{"formula": "ZnGa", "sg": "P-6m2, #187", "xc": "DFT (PBEsol)", "density [g cm⁻³]": 6.920, "mean distance to the closest neighbouring atom [Å]": 2.725, "unit-cell edge length a [Å]": 2.725, "c-axis length [Å]": 5.040, "mean distance d_avg of the 12 nearest atoms from the Ga site [Å]": 2.848}
{"formula": "AlInGaN3", "sg": "P3m1, #156", "xc": "DFT (PBE)", "density [g cm⁻³]": 6.765, "mean distance to the closest neighbouring atom [Å]": 2.144, "unit-cell edge length a [Å]": 3.075, "c-axis length [Å]": 7.601, "mean distance d_avg of the 6 nearest atoms from the Ga site [Å]": 2.154}
{"formula": "AlTa", "sg": "P4/mmm, #123", "xc": "DFT (PBE)", "density [g cm⁻³]": 10.27, "mean distance to the closest neighbouring atom [Å]": 2.833, "unit-cell edge length a [Å]": 2.833, "c-axis length [Å]": 4.191, "shortest Al nearest-neighbor distance [Å]": 2.833}
{"formula": "rock-salt VO", "sg": "Fm-3m, #225", "measured": "density 5.758 g/cm³, a = 4.081 Å (rock salt)", "xc": "DFT-LDA", "density [g cm⁻³]": 6.492, "mean distance to the closest neighbouring atom [Å]": 2.046, "unit-cell edge length a [Å]": 4.091, "mean distance d_avg of the 6 nearest atoms from the O site [Å]": 2.046}
{"formula": "Nb5Te4", "sg": "I4/m, #87", "measured": "a = 10.231, c = 3.719 Å (Ti5Te4 type)", "xc": "r2SCAN meta-GGA", "density [g cm⁻³]": 8.109, "mean distance to the closest neighbouring atom [Å]": 2.812, "unit-cell edge length a [Å]": 10.36, "c-axis length [Å]": 3.722, "mean first-shell distance at the Nb site [Å]": 2.892}
{"formula": "In4ScLa3", "sg": "I4mm, #107", "xc": "DFT (PBEsol)", "density [g cm⁻³]": 6.955, "mean distance to the closest neighbouring atom [Å]": 3.166, "unit-cell edge length a [Å]": 7.064, "c-axis length [Å]": 8.814, "mean distance d_avg of the 13 nearest atoms from the Sc site [Å]": 3.435}
{"formula": "HfNb3O8", "sg": "C222, #21", "xc": "DFT (PBEsol)", "density [g cm⁻³]": 6.631, "mean distance to the closest neighbouring atom [Å]": 2.011, "unit-cell edge length a [Å]": 5.706, "b-axis length [Å]": 8.996, "c-axis length [Å]": 5.710, "mean distance d_avg of the 6 nearest atoms from the Hf site [Å]": 2.063}
{"formula": "SnHf3O8", "sg": "P2/m, #10", "xc": "r2SCAN meta-GGA", "density [g cm⁻³]": 8.767, "mean distance to the closest neighbouring atom [Å]": 2.073, "unit-cell edge length a [Å]": 4.810, "b-axis length [Å]": 3.203, "c-axis length [Å]": 9.616, "conventional unit cell angle β [degrees]": 90.24}
{"formula": "SrCaSn2O6", "sg": "P4/mmm", "xc": "DFT (PBE)", "density [g cm⁻³]": 5.645, "mean distance to the closest neighbouring atom [Å]": 2.202, "unit-cell edge length a [Å]": 4.078, "c-axis length [Å]": 8.155, "mean distance d_avg of the 6 nearest atoms from the Sn site [Å]": 2.039}
{"formula": "Zr3Hf2CN4", "sg": "R-3m, #166", "xc": "r2SCAN meta-GGA", "density [g cm⁻³]": 9.642, "mean distance to the closest neighbouring atom [Å]": 2.284, "unit-cell edge length a [Å]": 3.242, "c-axis length [Å]": 39.67, "mean distance d_avg of the 6 nearest atoms from the Zr site [Å]": 2.295}
{"formula": "In6PtGe2O9", "sg": "Fm-3m", "case": "+1% biaxial strain in the (001) plane", "xc": "DFT (PBE)", "density [g cm⁻³]": 7.228, "mean distance to the closest neighbouring atom [Å]": 2.056, "minimum first-shell coordination distance d_min of O [Å]": 1.783, "maximum first-shell bond length around oxygen [Å]": 2.657, "perpendicular strain ε_⊥ along the (001) normal [%]": -1.132}
{"formula": "TaSi", "sg": "Cmmm, #65", "xc": "r2SCAN meta-GGA", "density [g cm⁻³]": 11.14, "mean distance to the closest neighbouring atom [Å]": 2.585, "unit-cell edge length a [Å]": 3.551, "b-axis length [Å]": 4.672, "c-axis length [Å]": 3.757, "mean distance d_avg of the 12 nearest atoms from the Ta site [Å]": 2.839}